First-principles data

HSE predicts that Mo substituting for Hf in CaHfCu4Al2 (space group P-6m2) (1 in 4) has an energy of substitution of 1.89 eV.
LDA gives a La substitutional on Ti in Ti3Sn (space group Pm-3m) (1 out of 24) (remark: doubtful: it includes the strain energy of another functional's geometry) an energy of substitution of 1.04 eV.
SevenNet-l3i5 (machine-learned potential) predicts that a Lu substitutional on Cr (3-fold site) in Cr23C6 (space group Fm-3m) (1 out of 23) has an energy of substitution of 1.88 eV.
r²SCAN predicts that Co substituting for Fe (site 2 of 2) in LiFeO3 (space group P1) (1 in 6) (remark: not the ground state) has an energy of substitution of 1.58 eV.
HSE gives a Cd substitutional on Cu in RbCuO (space group I4/mmm) (1 out of 12) (remark: doubtful: it includes the strain energy of another functional's geometry) an energy of substitution of 1.45 eV.
WC predicts that an Y substitutional on La (next to 1 Bi, 3 Sb and 2 Te) in La6BiSb3Te2 (space group P-1) (1 out of 18) (remark: doubtful: it includes the strain energy of another functional's geometry) has an energy of substitution of 0.27 eV.
SCAN predicts that Re substituting for Li (site 1 of 2) in hexagonal LiO (space group P63/mmc) (1 in 16) (remark: doubtful: it includes the strain energy of another functional's geometry) has an energy of substitution of -3.37 eV.
GGA-PBEsol predicts that a Cd substitutional on Al (site 5 of 5) in TiNiAl5 (space group R3m) (1 out of 20) has an energy of substitution of 0.74 eV.
r2SCAN+SOC predicts that a B substitutional on C in Hf2Ru6C (space group Fm-3m) (1 out of 4) has an energy of substitution of -0.34 eV.
GGA-PBEsol predicts that a Mn substitutional on Ni in Ba2NiBiO6 (space group Fm-3m) (1 out of 4) has an energy of substitution of -3.46 eV.
r2SCAN+D3(BJ)-ATM predicts that Zn substituting for B in SrB2F8 (space group C2/m) (1 in 8) has an energy of substitution of 6.46 eV.
HSE predicts that a Bi substitutional on Ge in Hf3Ti2Ge3 (space group P6_3/mcm) (1 out of 12) has an energy of substitution of 1.91 eV.
GGA-PBEsol predicts that a Zr substitutional on Sc (next to 5 As and 1 Te) in Sc4As3Te (space group Cmmm) (1 out of 16) has an energy of substitution of 0.60 eV.
HSE predicts that a N substitutional on S (site 2 of 3) in a sheet of Sn2S3Te (1 out of 18) (remark: doubtful: it includes the strain energy of another functional's geometry) has an energy of substitution of 2.56 eV.
GGA-PBEsol predicts that P substituting for S (next to 1 Hf) in Ba2HfOS3 (space group Immm) (1 in 15) has an energy of substitution of 3.09 eV.
r²SCAN predicts that Na substituting for Mg (site 2 of 4) in Mg4Cd4Se5Te3 (space group Pm) (1 in 8) has an energy of substitution of 1.63 eV.
GGA-PBEsol gives Ga substituting for Au in Ba4SrAu (space group P21/m) (1 in 4) an energy of substitution of 0.93 eV.
r²SCAN predicts that a Cd substitutional on Al (site 2 of 7) in Al7P3As4 (space group R3m) (1 out of 21) (remark: doubtful) has an energy of substitution of 1.93 eV.
HSE predicts that a Pb substitutional on In in LiZrPdIn (space group F-43m) (1 out of 8) (remark: doubtful: it includes the strain energy of another functional's geometry) has an energy of substitution of 0.81 eV.
PET-OMAD-S (machine-learned potential) predicts that Ti substituting for Hf in HfNiAl5 (space group P4/mmm) (1 in 4) has an energy of substitution of 0.03 eV.
HSE gives Pd substituting for Rh in Ca2Rh3P (space group R-3m) (1 in 12) an energy of substitution of -0.19 eV.
r²SCAN predicts that Pb substituting for Si in NpNi2Si2 (space group I4/mmm) (1 in 16) (remark: doubtful: it includes the strain energy of another functional's geometry) has an energy of substitution of 1.05 eV.
SOGGA predicts that Cr substituting for Ga in L12 Fe3Ga (space group Pm-3m) (1 in 8) (remark: doubtful) has an energy of substitution of 1.06 eV.
GGA-PBEsol gives a Si substitutional on Ge (site 1 of 3) in La2Cu3MnGe4 (space group C222) (1 out of 12) an energy of substitution of -0.03 eV.
GGA-PBEsol predicts that a Hf substitutional on Ti in MAX-phase Ti2GaC (1 out of 16) has an energy of substitution of 0.22 eV.
r²SCAN gives a Hf substitutional on Sc in Sc2ZnAl3 (space group R-3m) (1 out of 8) an energy of substitution of 0.21 eV.
r²SCAN predicts that a Ti substitutional on Y in YTaN2 (space group Pnma) (1 out of 8) has an energy of substitution of 1.73 eV.
GGA-PBEsol predicts that Ga substituting for Pt (site 2 of 3) in Ca2Pt4ZnSi3 (space group P-4m2) (1 in 16) (remark: doubtful) has an energy of substitution of 1.11 eV.
PET-OMat-S (machine-learned potential) gives Hf substituting for Ba in Ba2CuO3 (space group Immm) (1 in 10) an energy of substitution of -2.78 eV.
GGA-PBEsol gives an As substitutional on O (4-fold site) in indium pyrosilicate (space group Fd-3m) (1 out of 28) an energy of substitution of 8.73 eV.
OFR2 gives an Ag substitutional on Ca in K2NiF4-type calcium orthosilicate (1 out of 10) an energy of substitution of 7.26 eV.
HSE gives a Pb substitutional on Sb in Ti5CuSb3 (space group P6_3/mcm) (1 out of 12) an energy of substitution of 1.35 eV.